Computed values

* Ti in P63/mmc, Bi on Ti's site at the top of the slip by 1/3[-12-10] on (10-10): r2SCAN (remark: this method probably overstates the magnetism) magnetic moment of the bismuth atom on the lattice site closest to the fault 0.03 μ_B, m_Bi away from the fault (bulk-like site) 0.00 μ_B